Calculated properties

| Formula | Space group | Functional | Result |
|---|---|---|---|
| RuMn3Sr6O14 | Amm2 | r2SCAN+U | average Bader charge of Sr 1.61 e; average Bader charge of Mn 1.94 e; average Bader charge of Ru 2.08 e; average Bader charge of O -1.25 e |
| Au4MnHf | C2/m | DFT-r2SCAN | average Bader charge of Hf 1.93 e; average Bader charge of Mn 1.04 e; average Bader charge of Au -0.74 e |
| AuAg2Mg4Ba | R-3m | DFT-r2SCAN | average Bader charge of Ba 1.13 e; average Bader charge of Mg 1.29 e; average Bader charge of Ag -1.84 e; average Bader charge of Au -2.63 e |
| Zn2TiZr3 | Cmmm | DFT-r2SCAN | average Bader charge of Zr 0.77 e; average Bader charge of Ti 0.24 e; average Bader charge of Zn -1.28 e |
| C10H8N2S2 | P21/c | r2SCAN+rVV10 | average Bader charge of C 0.16 e; average Bader charge of H 0.07 e; average Bader charge of N -1.29 e; average Bader charge of S 0.19 e |
| Nb3SeBr6Cl | P3m1 | r2SCAN+rVV10 | average Bader charge of Nb 1.51 e; average Bader charge of Se -0.69 e; average Bader charge of Br -0.53 e; average Bader charge of Cl -0.68 e |
| Sc2IrPtIn4 | Amm2 | DFT-r2SCAN | average Bader charge of Sc 1.59 e; average Bader charge of Ir -1.76 e; average Bader charge of Pt -1.74 e; average Bader charge of In 0.08 e |
| Co2CaP2 | I4/mmm | DFT-r2SCAN | average Bader charge of Ca 1.38 e; average Bader charge of Co 0.06 e; average Bader charge of P -0.75 e |